PBEsol ΔSCF on r2SCAN+rVV10 geometries predicts that a surface Al atom (bonded to 4 O, and to F of the adsorbate; 2.4 Å below the adsorbate-free surface's top heavy atom) beside intact adsorbed HF on clean surface of Al2O3 in the amorphous phase (coverage 0.90 × 10¹⁴ cm⁻²) (remark: its lab check passed, but had no case like this; one small patch, and a learned potential made the glass; at best metastable, as a reacted form is lower) has an Al 2p3/2 relative binding energy (substrate line set to zero) of 0.55 eV.